Formula	Symmetry	Method	Interband ε2 (0.5 eV)	Interband ε2 (0.75 eV)	Interband ε2 (1 eV)	Interband ε2 (1.25 eV)	Interband ε2 (1.5 eV)	Interband ε2 (2 eV)
Au1 Hf6 Sn1	Pm-3, #200	r²SCAN	88	74	50	41	43	24
Au1 Cu4 Pt3	I4/mmm, #139	r²SCAN	88	49	33	26	24	15
AuAlBr5	C2/c	r²SCAN+rVV10	0.60	0.14	0.23	0.90	0.99	0.83
CaZr4Rh5	P4/mmm	r²SCAN	77	48	29	21	15	11